crystal, system, theory, remark, log10 of the zero-point-corrected forward rate per second (at 125 °C), log10 of the zero-point-corrected forward rate per second (at 400 °C), log10 of the zero-point-corrected reverse rate per second (at 125 °C), log10 of the zero-point-corrected reverse rate per second (at 400 °C)
O vacancy near the Si(001)/SiO2 boundary (model no. 3), "5.7 Å into the amorphous SiO2 from interface 1, total charge +1, reaction: Si-H-Si → Si-Si + H on a nearby anion", r2SCAN + transition-state theory with a kT/h prefactor, one path at one site in one model; not checked against measurements, -18.0, -5.1, -7.6, 1.0